First-principles data

Se substituting for P in W3P (space group I-42m) (12.5% Se) was studied in r²SCAN+SOC, where its electronic DOS in a window of about ±0.4 eV centered on the Fermi energy equals 0.589 states/eV per atom.
Within vdW-DF-cx, cubic NbBaO3 (remark: doubtful) is found to have an electronic DOS in a window of about ±0.4 eV centered on the Fermi energy of 0.291 states/eV per atom.
Pt4ThLaSi4 (space group C2/m, No. 12) was studied in r²SCAN, where its electronic DOS in a window of about ±0.4 eV centered on the Fermi energy equals 0.518 states/eV per atom.
A neutral bismuth vacancy defect (Vac(Bi)) in Bi2AuSb (space group R-3m, No. 166) (28 atoms per supercell) was studied in r²SCAN, where its electronic DOS in a window of about ±0.4 eV centered on the Fermi energy equals 0.464 states/eV per atom.